r²SCAN predicts that the Zr₃NiCu₂Al₃(10-10) surface (P-62m, no. 189) (5.6 Å thick) has a mean nearest-neighbor separation of 2.488 Å, a height difference between the highest and lowest nuclei in the film of 4.285 Å and a shortest interatomic contact of 2.454 Å. r²SCAN predicts that the Ta₃WRu₂(0 0 1) surface (Imma, no. 74) (13.4 Å thick) has a mean nearest-neighbor separation of 2.688 Å, a height difference between the highest and lowest nuclei in the film of 11.24 Å and a shortest interatomic contact of 2.561 Å.